| crystal | symmetry | system | functional | remark | result |
|---|---|---|---|---|---|
| In<sub>32</sub>P<sub>31</sub>F | P-43m, #215 | - | r2SCAN+rVV10 | - | volume 25.4 Å^3/atom |
| V<sub>3</sub>NbO<sub>8</sub> | Cm, #8 | - | HSE06 | - | volume 12.1 Å^3/atom |
| WTb<sub>16</sub>P<sub>15</sub>(310) surface | Im-3m, #229 | - | r2SCAN | perhaps lowered by a distortion | surface energy γ 1.02 J/m² |
| ordered Mg<sub>0.5</sub>Cd<sub>0.5</sub> | Pmma, #51 | - | r2SCAN | - | D<sub>calc</sub> 5.44 g/cm^3; energy relative to the most stable decomposition products -19 meV/atom; atomisation energy per atom 1.50 eV per atom; N(E<sub>F</sub>) 0.27 per eV per atom |
| Ru<sub>19</sub>Ca<sub>5</sub>P<sub>12</sub> | P-62m, #189 | - | r2SCAN | the magnetic order is undecided | magnetization M 0.01 μB per atom |
| V4O7 | P-1 | (120) surface | r2SCAN+U+rVV10 | - | surface energy γ 1.24 J/m² |
| Cs<sub>3</sub>BP<sub>2</sub>(11-1) surface | C2/c, #15 | - | r2SCAN+rVV10 | about 0.7 eV less on a face of like energy | semilocal EA 0.77 eV; ionisation energy I at the semilocal level 2.85 eV |
| Sn<sub>2</sub>WTh(101) surface | Pnma, #62 | - | r2SCAN+rVV10 | - | E<sub>vac</sub> − E<sub>F</sub> 3.77 eV |